First-principles data

| crystal | space group | method | result |
|---|---|---|---|
| Li5 Pa1 Se5 | C2/m, monoclinic | r2SCAN | ΔE_hull 41 meV per atom; E_coh 3.90 eV per atom; mass density 4.25 g/cc; spin-orbit-corrected formation energy per atom -1.461 eV per atom |
| Rb5Te3 | I4/m | r²SCAN+rVV10 | m*_DOS (electrons) 3.3 m0; N_c at 300 K 1.5e+20 cm^-3; spacing of the two lowest CBs 2.99 eV; m_h 5.2 m0; hole DOS effective mass 4.1 m0; effective DOS N_v (T = 300 K) 2.1e+20 cm^-3 |
| Na3 Pa2 Se6 Tl1 | C2/m, monoclinic | HSE06 | theoretical lowest direct bandgap 1.94 eV |
| In2WO6 | P42/mnm | GW (G₀W₀@r²SCAN) | theoretical energy band gap 3.24 eV |